First-principles data

Crystal; Symmetry; Case; Method; Remark; Result
Er2Ge2O7; P41212; Ge interstitial (Ge(i)); r2SCAN with HSE06 band edges; "further charges may be stable; 4f levels left out"; "(2+/4+) thermodynamic transition level above the valence band edge 2.45 eV; (2+/4+) thermodynamic transition level below the conduction band edge 3.32 eV; (0/2+) thermodynamic transition level above the valence band edge 3.77 eV; (0/2+) thermodynamic transition level below the conduction band edge 2.00 eV"
ScPt2Sn; Fm-3m; (110) surface, ending in ScPt2Sn over ScPt2Sn; r²SCAN; -; surface energy 1.00 J/m2